Simulation summary

[HSE06 ΔSCF on r2SCAN geometries] amorphous In-Zn oxide (In:Zn = 2:1), nearest metal to an H on metal at an O vacancy holding one H (charge +1) (remark: not checked against measurements; a learned potential made the glass; some sites include a lasting rearrangement of the glass): 1σ of the Zn 2p CLS (N = 7 sites with Zn as that atom) = 0.27 eV
[r2SCAN ΔSCF] a-InZnO (In:Zn = 1:5), nearest metal to an H on metal at an O vacancy holding one H (charge -1; with two electrons trapped on metals) (remark: not checked against measurements; a learned potential made the glass; most sites may ionize in a larger cell; some sites include a lasting rearrangement of the glass; most sites are probably less stable than at charge +1): 1σ of the Zn 2p CLS (N = 16 sites with Zn as that atom) = 0.27 eV